First-principles data

Formula, Symmetry, Method, Remark, Energy of mixing from Zr3O and Ti3O in the R-3c structure [meV/atom]
ZrTi5O2, Imm2, DFT (PBEsol), doubtful: the cell and its end members may not have kept one structure, 0.343